Calculated properties

[r2SCAN with HSE06 band edges] crystalline AlTi/amorphous HfO2 gate stack, with 4.5 O/nm² at the interface (remark: a learned potential made the glass; doubtful): p-type barrier height = 4.137 eV
[r2SCAN+rVV10 with HSE06 band edges] cubic RhSi(100) deposited on sillenite Bi12GeO20(100) (remark: this method failed a lab check: a barrier's change between two metals on one substrate): p-type barrier height = 2.25 eV